DFT results

At the r2SCAN level, HfZr₂Se₃Te₃ (#157) (remark: doubtful: it includes the strain energy of another functional's geometry) shows an alloy formation enthalpy from the P3m1 parent compounds ZrSeTe and HfSeTe of -0.054 meV per atom.